DFT results

Compound, Space group, Method, Result
trigonal InPbNaCl6, "P-31c, #163", hybrid DFT (HSE06), calculated band gap Eg 4.1 eV
tetragonal Sn3NiBa, "I4mm, #107", DFT (r2SCAN), elastic shear modulus 34.6 GPa; Young's modulus 87.6 GPa; Poisson's ratio ν 0.26; crystal density 7.15 g/cc; B 62.0 GPa; universal elastic anisotropy index 0.05